First-principles data

Compound & Symmetry & Functional & Result \\
\hline
Mg-Ir-Ag compound Mg₆IrAg₃ & P2₁/m & r²SCAN & mean Bader atomic volume of magnesium 6.5 Å^3; mean Bader atomic volume of iridium 41.8 Å^3; mean Bader atomic volume of silver 32.4 Å^3 \\
Ba-Pd-Ag compound Ba₄Pd₂Ag₅ & P2/m & r²SCAN & mean Bader atomic volume of barium 28.5 Å^3; mean Bader atomic volume of palladium 27.3 Å^3; mean Bader atomic volume of silver 31.5 Å^3 \\
Sc2Ru3Sn & Cmmm & r²SCAN & mean Bader atomic volume of scandium 9.8 Å^3; mean Bader atomic volume of ruthenium 20.5 Å^3; mean Bader atomic volume of tin 16.6 Å^3 \\
thallium indium vanadium bromide Tl₂InVBr₆ & P1̄ & r2SCAN+U+rVV10 & mean Bader atomic volume of thallium 34.0 Å^3; mean Bader atomic volume of indium 28.9 Å^3; mean Bader atomic volume of vanadium 10.3 Å^3; mean Bader atomic volume of bromine 35.4 Å^3 \\
BaHgGeSe₄ & Ama2 & r2SCAN+rVV10 & mean Bader atomic volume of barium 27.8 Å^3; mean Bader atomic volume of mercury 26.0 Å^3; mean Bader atomic volume of germanium 15.2 Å^3; mean Bader atomic volume of selenium 34.3 Å^3 \\
Cu-Ag-Ga compound Cu₂AgGa & Pmmn & r²SCAN & mean Bader atomic volume of copper 12.4 Å^3; mean Bader atomic volume of silver 16.7 Å^3; mean Bader atomic volume of gallium 13.7 Å^3 \\
cesium potassium selenide Cs₂K₁₂Se₇ & P6̄ & r2SCAN+rVV10 & mean Bader atomic volume of cesium 45.5 Å^3; mean Bader atomic volume of potassium 23.6 Å^3; mean Bader atomic volume of selenium 52.3 Å^3 \\
rubidium yttrium plutonium selenide Rb₃Y₃PuSe₈ & R3̄m & r2SCAN+rVV10 & mean Bader atomic volume of rubidium 28.8 Å^3; mean Bader atomic volume of yttrium 15.3 Å^3; mean Bader atomic volume of plutonium 20.1 Å^3; mean Bader atomic volume of selenium 39.0 Å^3 \\
lithium manganese neptunium selenide Li₄MnNp₃Se₈ & R3̄m & r²SCAN & mean Bader atomic volume of lithium 4.1 Å^3; mean Bader atomic volume of manganese 13.4 Å^3; mean Bader atomic volume of neptunium 20.9 Å^3; mean Bader atomic volume of selenium 34.9 Å^3 \\
La-Ag-Al compound La₂AgAl₂ & C2/m & r²SCAN & mean Bader atomic volume of lanthanum 26.2 Å^3; mean Bader atomic volume of silver 28.2 Å^3; mean Bader atomic volume of aluminum 25.2 Å^3 \\
Sr-In-Ga compound SrIn₃Ga & I4mm & r²SCAN & mean Bader atomic volume of strontium 22.0 Å^3; mean Bader atomic volume of indium 29.1 Å^3; mean Bader atomic volume of gallium 25.2 Å^3 \\
Ir-Ga compound IrGa₅ & I4/mcm & r²SCAN & mean Bader atomic volume of iridium 21.2 Å^3; mean Bader atomic volume of gallium 16.0 Å^3 \\
Sc6Ni18Si11 & Immm & r²SCAN & mean Bader atomic volume of scandium 9.8 Å^3; mean Bader atomic volume of nickel 12.8 Å^3; mean Bader atomic volume of silicon 12.9 Å^3 \\
ordered Hf₁.₅Ti₀.₅CSe & P3m1 & r²SCAN & mean Bader atomic volume of hafnium 12.5 Å^3; mean Bader atomic volume of titanium 9.5 Å^3; mean Bader atomic volume of carbon 14.6 Å^3; mean Bader atomic volume of selenium 23.0 Å^3 \\
MoB-type WB & - & r²SCAN & mean Bader atomic volume of tungsten 12.7 Å^3; mean Bader atomic volume of boron 7.9 Å^3 \\
zirconium iridium antimonide Zr₁₀IrSb₅ & I422 & r²SCAN & mean Bader atomic volume of zirconium 17.3 Å^3; mean Bader atomic volume of iridium 27.0 Å^3; mean Bader atomic volume of antimony 29.6 Å^3 \\
Mg-Ir-Zn compound Mg₄IrZn & I4/mcm & r²SCAN & mean Bader atomic volume of magnesium 9.3 Å^3; mean Bader atomic volume of iridium 46.2 Å^3; mean Bader atomic volume of zinc 31.4 Å^3 \\
Ca-Pd-Ag compound Ca₃Pd₂Ag & P4/mmm & r²SCAN & mean Bader atomic volume of calcium 14.0 Å^3; mean Bader atomic volume of palladium 30.7 Å^3; mean Bader atomic volume of silver 32.5 Å^3 \\
manganese gallium oxide Mn₃Ga₂O₈ & C2/m & r2SCAN+U & mean Bader atomic volume of manganese 7.7 Å^3; mean Bader atomic volume of gallium 8.0 Å^3; mean Bader atomic volume of oxygen 12.8 Å^3 \\
BaGdNiFeO₅ & P4mm & r2SCAN+U & mean Bader atomic volume of barium 21.7 Å^3; mean Bader atomic volume of gadolinium 13.9 Å^3; mean Bader atomic volume of nickel 9.4 Å^3; mean Bader atomic volume of iron 8.7 Å^3; mean Bader atomic volume of oxygen 12.6 Å^3 \\
yttrium nickel iridium boride YNiIr₂B & P4/mmm & r²SCAN & mean Bader atomic volume of yttrium 12.8 Å^3; mean Bader atomic volume of nickel 12.4 Å^3; mean Bader atomic volume of iridium 19.5 Å^3; mean Bader atomic volume of boron 6.5 Å^3 \\
manganese molybdenum selenide MnMoSe₄ & P6̄m2 & r2SCAN+rVV10 & mean Bader atomic volume of manganese 10.3 Å^3; mean Bader atomic volume of molybdenum 14.1 Å^3; mean Bader atomic volume of selenium 25.0 Å^3 \\
iron aluminum boride FeAlB & Pmma & r²SCAN & mean Bader atomic volume of iron 13.0 Å^3; mean Bader atomic volume of aluminum 4.3 Å^3; mean Bader atomic volume of boron 11.7 Å^3 \\
Hg₂AsF₆ & C2/m & r2SCAN+rVV10 & mean Bader atomic volume of mercury 26.2 Å^3; mean Bader atomic volume of arsenic 5.0 Å^3; mean Bader atomic volume of fluorine 14.1 Å^3 \\